Crystal, Symmetry, Case, Method, Remark, Result
hydroxylated m-HfO₂(-111) with terminal and bridging OH coverages of 2.3 and 2.3 nm⁻², -, "F atom (in F5W; bonded to W, and to Hf of the surface; F-W 2.10 Å, F-surface Hf 2.13 Å; one of 2 alike) of the adsorbed product of the step O-H* + WF6 → O-WF5* + HF, coverage 0.76 per nm²", PBEsol ΔSCF on r2SCAN+rVV10 geometries, not checked against measurements; the product may have lower forms, core-level F 1s binding-energy shift (relative to F bonded to W in gaseous WF6) -3.48 eV
amorphous In-Ga-Zn oxide (In:Ga:Zn = 4:1:1), -, "In atom (bonded to 6 O; to 5 O without the defect; 3.98 Å from the defect) at an O vacancy holding two H (charge 0; as two H on metals; the missing O was bonded to 4 In; nearest metals In at 2.2 Å, In at 2.2 Å, In at 2.2 Å, In at 2.3 Å and In at 3.7 Å)", r2SCAN meta-GGA, "such values missed their lab check, which had only other elements; a learned potential made the glass; includes a lasting rearrangement of the glass", quadrupole coupling C_Q of ¹¹⁵In -179 MHz; field-gradient asymmetry η 0.52
non-crystalline In–Ga–Zn oxide with [In]:[Ga]:[Zn] = 2:1:2, -, "O atom (bonded to 2 In, 1 Ga and 1 Zn; 3.04 Å from the defect) at an O vacancy (charge 0; the missing O was bonded to 3 In and 1 Ga; nearest metals Ga at 1.6 Å, In at 1.9 Å, In at 2.4 Å, In at 2.4 Å and Ga at 3.5 Å)", HSE06 on r2SCAN geometries, such values missed their lab check; a learned potential made the glass, quadrupole coupling C_Q of ¹⁷O 3.01 MHz
hexagonal lanthanum oxide, -, Na at an interstitial site (Naᵢ), DD-RSH-CAM, this charge state isn't settled, "distance from the Na atom to its nearest neighbour, O (charge 0) 2.34 Å; distance from the Na atom to its nearest neighbour, O (charge -1) 2.32 Å"
self-trapped holes (a peroxide at charge +2) in amorphous In-Ga-Zn oxide (In:Ga:Zn = 3:1:2), -, "on atoms within a few Å of an O site at the top of the valence band, originally bonded to Zn at 1.97 Å, Zn at 1.99 Å, In at 2.09 Å, Zn at 2.17 Å, Fermi level at the conduction band minimum, against the perfect film", HISS, "a learned potential made the glass; not checked against measurements, and a related check on crystals missed; one site in one model", formation energy (charge +2) 4.07 eV
scandium trialuminide (Al₃Sc), "Pm-3m, no. 221", "L12 structure, in shear on (111) along [11-2], other stresses relaxed", r2SCAN meta-GGA, -, stiffness of the softest long-wavelength acoustic wave (at 17.5% shear strain) 11.3 GPa
"polar orthorhombic (Pca21) ZrO2 with Sc on 6.25% of the cation sites, compensating vacancies on 1.56% of the O sites and uncompensated vacancies on 3.12% of the O sites", -, "stress-free, one quasi-random Zr30Sc2O61 cell, single domain, axis 1 the long one and 3 along the polarization as counted from fluorite", r2SCAN+rVV10, not checked against measurements, "piezoelectric constant d33 -4.0 pm/V; piezoelectric constant d31 -1.3 pm/V; piezoelectric constant d32 -2.8 pm/V; piezoelectric constant d15 -2.1 pm/V; piezoelectric constant d24 8.9 pm/V; piezoelectric constant d33,f of a clamped film (along c) -5.39 pm/V"
β-Ga₂O₃(-201) capped with amorphous Al₂O₃, -, O atom (bonded to 2 Al at 1.76 to 1.78 Å with an angle of 126°; 1.0 Å into the amorphous Al2O3 from the interface) in a stack, r2SCAN ΔSCF on HSE06 geometries, atoms' shifts narrowly missed their lab check; one small model of the interface; the glass has partly ordered; includes this model's interface dipole, core-level O 1s binding-energy shift (relative to the mean line inside the β-Ga2O3) -0.17 eV
gaseous HfF4(PMe3), -, name: tetrafluoro(trimethylphosphine)hafnium, r2SCAN-D4//ωB97X-D3(BJ), not checked against measurements, vertical ionization energy 9.50 eV; adiabatic ionization energy 8.23 eV
gas-phase reaction SiCl3OCH(CH3)2 → SiCl3OC(CH3)2 + H, -, -, PBE0-D3(BJ), not checked against measurements, reaction enthalpy at 298 K 380.6 kJ/mol; reaction entropy at 298 K and 1 bar 126 J/(mol K)
non-crystalline In–Ga–Zn oxide with [In]:[Ga]:[Zn] = 1:1:4, -, "In atom (neighbours O at 2.10, 2.13, 2.13, 2.17 and 2.19 Å; nearest metal Ga at 2.98 Å; 2.29 Å from the defect) at an O vacancy (charge +2; the missing O was bonded to 1 In, 1 Ga and 1 Zn; nearest metals In at 2.3 Å, Zn at 2.5 Å, Ga at 2.7 Å, In at 3.4 Å and In at 3.5 Å)", LAK ΔSCF on r2SCAN geometries, "not checked against measurements; a learned potential made the glass; without the cell's charged background, about 0.2 eV higher per unit of positive charge", core-level In 3d binding-energy shift (relative to its element's mean in the defect-free film) 0.33 eV
O(2×2)/Ru(0001) surface with hcp-site O at 1/4 ML coverage, -, "N atom (in FN; bonded to F, and to 3 Ru of the surface) of reacted NF3 (split into FN (on Ru) and 2 × F (on Ru)), coverage 0.99 per nm²", r2SCAN ΔSCF on r2SCAN+rVV10 geometries, not checked against measurements; other products may be lower, "core-level N 1s binding-energy shift (relative to N bonded to 3 F in gaseous NF3, after adding the adsorbate-free surface's work function) -10.01 eV; initial-state part of the N 1s shift (relative to N bonded to 3 F in gaseous NF3, after adding the adsorbate-free surface's work function) -4.30 eV; final-state (screening) part of the N 1s shift (relative to N bonded to 3 F in gaseous NF3, after adding the adsorbate-free surface's work function) -5.71 eV"